DFT results

CePt$_{3}$B (space group P4mm, No. 99)
functional: PBE
maximum magnetic moment on an individual atom: 0.54 μB
saturation magnetization: 0.09 T
absolute DOS spin polarization at E$_{F}$: 60 %
energy gain of the FM state over the most stable alternative spin configuration: 15 meV per magnetic atom

As$_{8}$P$_{8}$Te$_{4}$ (space group P$\bar{1}$, No. 2)
functional: r2SCAN
ρ$_{calc}$: 3.78 g/cm³
cohesive energy: 2.93 eV atom⁻¹

monoclinic MgSiTe3 (space group No. 12)
functional: vdW-DF3-opt2
ρ$_{calc}$: 4.32 g/cm³
energy relative to competing phases: 76 meV atom⁻¹

YbCrSb (space group P4/nmm, No. 129)
functional: r2SCAN+rVV10
maximum magnetic moment on an individual atom: 3.75 μB
saturation magnetization: 0.00 T
absolute DOS spin polarization at E$_{F}$: 0.0 %
energy gain of the FM state over the most stable alternative spin configuration: -466 meV per magnetic atom

CuV2S4 (space group I41/amd)
functional: r2SCAN
maximum magnetic moment on an individual atom: 1.50 μB
saturation magnetization: 0.29 T
absolute DOS spin polarization at E$_{F}$: 98 %
energy gain of the FM state over the most stable alternative spin configuration: 13 meV per magnetic atom

NaAcO2 (space group I41/amd)
functional: r2SCAN
ρ$_{calc}$: 6.41 g/cm³
energy relative to competing phases: -39 meV atom⁻¹
cohesive energy: 5.37 eV atom⁻¹

Eu$_{9}$O$_{6}$N$_{2}$Cl$_{2}$ (space group R$\bar{3}$m, No. 166)
functional: PBE
energy relative to competing phases: 13 meV atom⁻¹
total DOS at the Fermi energy: 1.24 per eV per atom

CaMn$_{2}$N$_{2}$ (space group P$\bar{3}$m1, No. 164)
functional: r2SCAN+rVV10
maximum magnetic moment on an individual atom: 3.42 μB
saturation magnetization: 0.00 T

BaNiMn$_{2}$O$_{6}$ (space group C2/m, No. 12)
functional: PBE
ρ$_{calc}$: 4.89 g/cm³
energy relative to competing phases: 11 meV atom⁻¹
cohesive energy: 5.15 eV atom⁻¹

Sr2RuSi (space group P4/nmm)
functional: r2SCAN
ρ$_{calc}$: 3.88 g/cm³
energy relative to competing phases: 19 meV atom⁻¹
cohesive energy: 4.11 eV atom⁻¹
total DOS at the Fermi energy: 0.73 per eV per atom

Lu$_{3}$AuAl$_{5}$ (space group P$\bar{6}$2m, No. 189)
functional: r2SCAN
calculated E$_{g}$: 0.00 eV

MnCoPt2 (space group P4/mmm)
functional: r2SCAN+rVV10
E$_{form}$: -0.42 eV atom⁻¹

CsAlTe$_{2}$ (space group C2/c, No. 15)
functional: HSEsol
calculated E$_{g}$: 2.76 eV

L10 CoNi (space group P4/mmm, No. 123)
functional: PBE
E$_{form}$: 0.00 eV atom⁻¹

LiSCN (lithium thiocyanate) (space group Pnma, No. 62)
functional: PBE
ρ$_{calc}$: 1.64 g/cm³
energy relative to competing phases: 159 meV atom⁻¹
cohesive energy: 4.80 eV atom⁻¹

GaCrReO6 (space group P42nm)
functional: r2SCAN+rVV10
ρ$_{calc}$: 7.34 g/cm³
energy relative to competing phases: 24 meV atom⁻¹
cohesive energy: 5.60 eV atom⁻¹